First-principles data

According to r2SCAN+rVV10//rev-vdW-DF2, H adatom overlayer on Mo(110) (surface cell area 1.12 nm²) (remark: at best metastable in rev-vdW-DF2) has an integral formation energy per adsorbate at 22.3 nm⁻², referred to gaseous H2 of -0.52 eV and an integral formation energy per adsorbate at 23.2 nm⁻², referred to gaseous H2 of -0.48 eV.